RbInSe2 (rubidium indium diselenide) (C2/c, #15) was studied in r²SCAN+rVV10, where its hole effective mass along the b axis equals 1.3 m0, its hole effective mass along a equals 1.3 m0 and its hole effective mass mh* normal to the (001) plane equals 21 m0. Within r²SCAN, Ba2Sr3Al5Sn (P-6m2, #187) is found to have a ħω_p (intraband, unscreened) of 2.14 eV, a smallest eigenvalue of the unscreened plasma frequency tensor of 1.60 eV, a ħω of the lowest plasmon of 10.54 eV, an opaque-surface solar absorptance α_sol of 47 %, a visible light transmittance of a 10 nm film of 26 % and a spectral extent of optical hyperbolicity of 0.00 eV. Within r²SCAN, Ni3Cu (Pm-3m, #221) is found to have a 3d-projected electron count per Ni site in the occupied bands of 8.9, a DOS-weighted average of E − EF over occupied Ni 3d states of -1.94 eV, a 3d-projected electron count per Cu site in the occupied bands of 9.7 and a DOS-weighted average of E − EF over occupied Cu 3d states of -3.10 eV. Within HSE, CsGdMgTe3 (Cmcm) is found to have a theoretical minimum direct band gap of 2.52 eV and a theoretical fundamental gap including spin–orbit effects of 2.04 eV. Within r²SCAN+rVV10, C6H8Br2Cl4N4Pd (C2/c, #15) is found to have a 4d-projected electron count per Pd site in the occupied bands of 8.8, an occupied Pd 4d band centre relative to the VBM of -1.38 eV, a 2p-projected electron count per C site in the occupied bands of 2.5, an occupied C 2p band centre relative to the VBM of -5.73 eV, a 2p-projected electron count per N site in the occupied bands of 3.5 and an occupied N 2p band centre relative to the VBM of -6.91 eV. Cs2BeO2 (P21/c, #14) was studied in r²SCAN shifted to the HSE06 gap, where its real part of the refractive index at 589 nm with the electric field 12° off the a axis equals 1.74, its b-axis refractive index at 589 nm equals 1.75 and its refractive index at 54° from [001] at a wavelength of 589 nm equals 1.81. AgGe2AsSe6 (C2/c, #15) was studied in r²SCAN+rVV10, where its CBM effective mass equals 0.74 m0. Within r²SCAN, Ni7Pt (Fm-3m) is found to have a N(EF) including spin-orbit coupling of 1.10 per eV per atom and a cohesive energy per atom with spin-orbit coupling (SOC) of 4.67 eV atom⁻¹. Within r²SCAN, Y3AuN (Cmcm, #63) is found to have a theoretical fundamental gap including spin–orbit effects of 0.00 eV. MnNi4Zn3 (R-3m, #166) was studied in r²SCAN, where its ħω_p (intraband, unscreened) equals 5.96 eV, its smallest eigenvalue of the unscreened plasma frequency tensor equals 5.71 eV, its ħω of the lowest plasmon equals 14.38 eV, its quasi-static Q_LSPR (−ε1/ε2) at 633 nm equals 0.28, its opaque-surface solar absorptance α_sol equals 38 % and its visible light transmittance of a 10 nm film equals 30 %. Sr2CaSn9 (P4/mmm, #123) was studied in r²SCAN, where its shear modulus μ equals 26.5 GPa, its Young's modulus equals 66.8 GPa, its transverse contraction ratio equals 0.26, its mass density equals 6.38 g/cc, its bulk modulus −V(∂P/∂V) equals 46.5 GPa and its universal elastic anisotropy (AU) equals 0.10. Li3Tl3MnCl8 (R-3m, #166) was studied in r²SCAN+U+rVV10, where its Mn–Cl nearest-neighbor distance equals 2.56 Å, its Li–Cl nearest-neighbor distance equals 2.57 Å and its Tl–Cl nearest-neighbor distance equals 3.14 Å. Within r²SCAN, Mg5IrAu (P4/mmm, #123) is found to have a ΔEf of -0.4 eV atom⁻¹. Zr2TaPd (P4/mmm, #123) was studied in r²SCAN, where its interband part of Im ε(ω) at a photon energy of 0.5 eV equals 55, its interband part of Im ε(ω) at a photon energy of 0.75 eV equals 59, its interband part of Im ε(ω) at a photon energy of 1 eV equals 47, its interband part of Im ε(ω) at a photon energy of 1.25 eV equals 40, its interband part of Im ε(ω) at a photon energy of 1.5 eV equals 32 and its interband part of Im ε(ω) at a photon energy of 2 eV equals 23. Within r²SCAN, VRh6Ir (P4/mmm) is found to have a plasma energy of 5.92 eV, a root-mean-square Fermi velocity of 4.32 ×10⁵ m/s, a ρλ of 6.62 ×10⁻¹⁶ Ω m², a min. plasma freq. of 5.83 eV, a max. plasma freq. of 5.97 eV and a resistivity × MFP along the best axis of 6.35 ×10⁻¹⁶ Ω m². Within r²SCAN, KAg2NbSe4 (Ama2, #40) is found to have a r2SCAN band gap without spin-orbit coupling of 1.60 eV.